{"formula": "ZrO2:Te (3.12 cat%) in the monoclinic P21/c phase", "case": "stress-free, one quasi-random Zr31TeO64 cell", "xc": "DFT-PBEsol", "remark": "not checked against measurements", "energy relative to the polar orthorhombic Pca2_1 phase [meV per formula unit]": -53.7}
{"formula": "antipolar orthorhombic (Pbca) Hf0.5Zr0.5O2 with Y on 6.25% of the cation sites and compensating vacancies on 1.56% of the O sites", "case": "stress-free, one quasi-random Hf15Zr15Y2O63 cell", "xc": "r2SCAN+rVV10", "remark": "not checked against measurements", "energy relative to the polar orthorhombic Pca2_1 phase [meV per formula unit]": -12.6}
{"formula": "P21/c-phase HfO2 doped with calcium (3.12% of cations), with oxygen vacancies on 1.56% of oxygen sites for charge compensation and on another 1.56% without compensation", "case": "stress-free, one quasi-random Hf31CaO62 cell", "xc": "DFT (r2SCAN)", "remark": "not checked against measurements", "energy relative to the polar orthorhombic Pca2_1 phase [meV per formula unit]": -49.0}
{"formula": "monoclinic (P21/c) HfO2 with Er on 6.25% of the cation sites and compensating vacancies on 1.56% of the O sites", "case": "stress-free, one quasi-random Hf30Er2O63 cell", "xc": "HSE06 on r2SCAN+rVV10 geometries", "remark": "not checked against measurements", "energy relative to the polar orthorhombic Pca2_1 phase [meV per formula unit]": -62.9}
{"formula": "tetragonal (P42/nmc) ZrO2 with uncompensated vacancies on 6.25% of the O sites", "case": "stress-free, Zr32O60 cell", "xc": "DFT (LDA)", "remark": "the same calculation in r2SCAN+rVV10 missed its lab check", "energy relative to the polar orthorhombic Pca2_1 phase [meV per formula unit]": -10.9}
{"formula": "HfO2 in the tetragonal P42/nmc structure with Sm replacing 6.25% of the cations, charge-balanced by vacancies on 1.56% of the O sites", "case": "stress-free, one quasi-random Hf30Sm2O63 cell", "xc": "HSE06 on r2SCAN+rVV10 geometries", "remark": "the same calculation in r2SCAN+rVV10 missed its lab check; the tetragonal cell is distorted, and is tetragonal only on average", "energy relative to the polar orthorhombic Pca2_1 phase [meV per formula unit]": 35.2}
{"formula": "ZrO2 in the monoclinic P21/c phase, La substituting on 12.5% of cation sites and F on 6.25% of anion sites", "case": "stress-free, one quasi-random Zr28La4O60F4 cell", "xc": "r2SCAN+rVV10", "remark": "not checked against measurements", "energy relative to the polar orthorhombic Pca2_1 phase [meV per formula unit]": -11.9}
{"formula": "vacancy-compensated Yb-doped Hf0.5Zr0.5O2 (monoclinic, P21/c) with 6.25% Yb on cation sites and 1.56% vacancies on O sites", "case": "stress-free, one quasi-random Hf15Zr15Yb2O63 cell", "xc": "HSE06 on r2SCAN+rVV10 geometries", "remark": "not checked against measurements", "energy relative to the polar orthorhombic Pca2_1 phase [meV per formula unit]": -57.7}
{"formula": "m-ZrO2 (space group P21/c) with substitutional La at 6.25% and Ge at 3.12% of cation sites plus charge-compensating vacancies at 1.56% of O sites", "case": "stress-free, one quasi-random Zr29La2GeO63 cell", "xc": "DFT-PBEsol", "remark": "not checked against measurements", "energy relative to the polar orthorhombic Pca2_1 phase [meV per formula unit]": -31.4}
{"formula": "Hf0.5Zr0.5O2:Al,Si (antipolar Pbca, Al = 12.5% of cations, Si = 6.25% of cations, compensating V_O = 3.12% of O sites)", "case": "stress-free, one quasi-random Hf13Zr13Al4Si2O62 cell", "xc": "r2SCAN+rVV10", "remark": "not checked against measurements; the polar phase is strongly distorted", "energy relative to the polar orthorhombic Pca2_1 phase [meV per formula unit]": -19.9}
{"formula": "tetragonal (P42/nmc) phase of ZrO2 with cation-site Gd on 6.25% of cation sites and anion-site F on 3.12% of anion sites", "case": "stress-free, one quasi-random Zr30Gd2O62F2 cell", "xc": "DFT (r2SCAN)", "remark": "the same calculation in r2SCAN+rVV10 missed its lab check", "energy relative to the polar orthorhombic Pca2_1 phase [meV per formula unit]": 27.6}
{"formula": "(Lu, Nb) co-doped monoclinic HfO2 (P21/c) with 3.12% Lu and 3.12% Nb on the cation sites", "case": "stress-free, one quasi-random Hf30LuNbO64 cell", "xc": "DFT (LDA)", "remark": "not checked against measurements", "energy relative to the polar orthorhombic Pca2_1 phase [meV per formula unit]": -47.9}